DFT results

DFT-PBEsol run on WNi2Cu intermetallic (space group P4/mmm, no. 123), (110) face, film thickness 7.5 Å finished: D(E) averaged from about 0.2 eV below to about 0.2 eV above E_F = 0.704 states/eV per atom
DFT (r2SCAN) run on CsRbMg2Bi2 (space group P4mm), In substituting for Mg, 1 in 8 finished: a-axis lattice constant = 5.055 Å, cell length c = 8.952 Å, mean dopant-site bond length (CN = 4) = 3.099 Å, relative change in volume per atom = 1.514 %
HSE12 run on Mg3MnO4 (magnesium manganese oxide) (space group I4/mmm, no. 139), (100) face, film thickness 4.3 Å (remark: not the ground state) finished: calculated E_g = 2.63 eV
PET-OMAD-S (machine-learned potential) run on BiGe3Sc8Te4 (space group R-3m, no. 166), aluminum at the germanium position, on 1 of 6 sublattice sites finished: energy of substitution = 2.26 eV
rev-vdW-DF2 run on HfTi2Te6 (hafnium titanium telluride) (space group P-31m, no. 162), ultrathin sheet, 1-layer slab finished: calculated E_g = 0.00 eV
hybrid DFT (HSE06) run on AgAl3 (space group P4/nmm), (100) surface, 8.6 Å film finished: D(E) averaged from about 0.2 eV below to about 0.2 eV above E_F = 0.357 states/eV per atom
HSE12 run on Nb7AlB6 (niobium aluminum boride) (space group P-1, no. 2), large pair separation (remark: doubtful: it includes the strain energy of another functional's geometry) finished: pair interaction energy (negative = attractive) = -0.304 eV
M06-SX run on B1 HfN, lithium at the hafnium position, 25% Li-doped finished: D(E) averaged from about 0.4 eV below to about 0.4 eV above E_F = 0.084 states/eV per atom
PBEsol+DMFT run on NiZnAs (nickel zinc arsenide) (space group F-43m, no. 216) finished: largest screened d-shell local moment in the paramagnetic phase = 0.052 Bohr magnetons, max. d-shell μ_inst = 0.944 Bohr magnetons
hybrid DFT (HSE06) run on Ca2Au4Ga3Sn intermetallic (space group C222, no. 21), zinc at the gold position (site 3 of 3), on 1 of 12 sublattice sites finished: D(E) averaged from about 0.4 eV below to about 0.4 eV above E_F = 0.336 states/eV per atom
r2SCAN+rVV10 run on Hf3ZrTi2N4 (hafnium zirconium titanium nitride) (space group Cm, no. 8) (remark: doubtful: it includes the strain energy of another functional's geometry) finished: mixing enthalpy with respect to C2/m Zr2TiN2 and C2/m Hf2TiN2 = -0.477 meV atom⁻¹
r2SCAN+D3(BJ) run on LaTlI (space group P-3m1) finished: calculated E_g = 0.48 eV
DFT (r2SCAN) run on AuGaSe2 (gold gallium selenide) (space group P42/m, no. 84) finished: atomic volume = 30.8 Å3/atom
MS1 run on CdHg2S3 (cadmium mercury sulfide) (space group Cmc21, no. 36), (100) face, film thickness 18.6 Å (remark: doubtful: it includes the strain energy of another functional's geometry) finished: surface energy γ = 0.12 J m-2
DFT-PBEsol run on Br2ClCs4H (space group P2/m, no. 10), neutral bromine vacancy (site 2 of 2), simulation box of 32 atoms finished: calculated width of the largest electronic gap close to E_F = 2.320 eV, calculated E_LUMO − E_HOMO = 0.437 eV
hybrid DFT (HSE06) run on ClI3In4 (space group Cmmm, no. 65), neutral antisite iodine on the chlorine sublattice, simulation box of 32 atoms (remark: doubtful: the cell's symmetry or starting geometry may have kept it from a lower structure) finished: calculated width of the largest electronic gap close to E_F = 1.482 eV, calculated E_LUMO − E_HOMO = 1.482 eV
DFT (r2SCAN) run on LaPdZn2Si (lanthanum palladium zinc silicide) (space group Imm2, no. 44) finished: E_f = -0.65 eV/atom
PBEsol+D3(BJ) run on BaBi2F12 (space group P-1), sheet, 1 layer (remark: doubtful) finished: direction-averaged hole mass m_h (harmonic mean) = 6.914 m_e
hybrid DFT (HSE06) run on AsIn3Sb2 (space group P3m1, no. 156), neutral antimony vacancy (site 4 of 4), 36-atom supercell, referenced to the pure elements (remark: doubtful: it includes the strain energy of another functional's geometry) finished: ΔE_f = 2.96 eV
DFT (LDA) run on AsB3In3P5 (space group P3m1, no. 156), cadmium at the indium position (site 2 of 3), on 1 of 9 sublattice sites finished: D(E) averaged from about 0.4 eV below to about 0.4 eV above E_F = 0.143 states/eV per atom
hybrid DFT (HSE06) run on GeSi2Sn (space group P2/m, no. 10), (100) face, hydrogen-terminated film, 20.0 Å thick finished: calculated E_g (direct) = 0.614 eV
DFT (LDA) run on InGaAl2P4 (indium gallium aluminum phosphide) (space group I-4, no. 82) finished: calculated width of the largest electronic gap close to E_F = 1.558 eV, calculated E_LUMO − E_HOMO = 1.558 eV
HISS run on MnPt2Cu5 intermetallic (space group Pbam, no. 55), neutral antisite platinum on the manganese sublattice, simulation box of 32 atoms finished: D(E) averaged from about 0.4 eV below to about 0.4 eV above E_F = 0.203 states/eV per atom, spin polarization near E_F = -0.70 %, total spin magnetic moment of the cell = 4.696 Bohr magnetons, maximum local spin moment = 4.438 Bohr magnetons
hybrid DFT (HSE06) run on TaMoN2 (tantalum molybdenum nitride) (space group P-6m2, no. 187), (11-20) face, film thickness 7.2 Å (remark: doubtful: it includes the strain energy of another functional's geometry) finished: surface energy γ = 2.81 J m-2
DFT-PBEsol run on MgPd3P (magnesium palladium phosphide), thin (010)-oriented layer, with a thickness of about 8 Å, orientation given in the ordered crystal's own axes finished: D(E) averaged from about 0.2 eV below to about 0.2 eV above E_F = 0.542 states/eV per atom
DFT-PBEsol run on Mg4La2IrRh intermetallic (space group Amm2, no. 38), (010) face, film thickness 4.1 Å (remark: doubtful) finished: D(E) averaged from about 0.2 eV below to about 0.2 eV above E_F = 0.648 states/eV per atom
hybrid DFT (HSE06) run on Au3Al2 intermetallic (space group R-3m, no. 166), neutral gold vacancy (12-fold site), gold-rich, 35 atoms/cell (remark: doubtful: it includes the strain energy of another functional's geometry) finished: ΔE_f = 0.78 eV
DFT (r2SCAN) run on GeO2 (space group Ima2), neutral Cu interstitial, 36-atom cell finished: maximum change in position of a host atom = 0.079 Å
GAM run on Pt2NiCuAl6 (space group Cm) (remark: doubtful: it includes the strain energy of another functional's geometry) finished: E_f = -0.29 eV/atom
DFT (r2SCAN) run on CMoNNb (space group P-6m2, no. 187) finished: a-axis lattice constant = 2.938 Å, cell length c = 11.47 Å
DFT (r2SCAN) run on LuMn2Ru2ScSi4 (space group C222, no. 21) finished: D(E) averaged from about 0.4 eV below to about 0.4 eV above E_F = 0.342 states/eV per atom, spin polarization near E_F = 15.64 %, Hill-averaged shear modulus G_H = 81.84 GPa, VRH Young's modulus = 208.1 GPa, maximum local spin moment = 3.045 Bohr magnetons, mixing enthalpy with respect to I-4m2 ScMnRuSi2 and I-4m2 LuMnRuSi2 = 1.255 meV atom⁻¹
N12 run on YScCu (space group I4mm) finished: D(E) averaged from about 0.4 eV below to about 0.4 eV above E_F = 1.208 states/eV per atom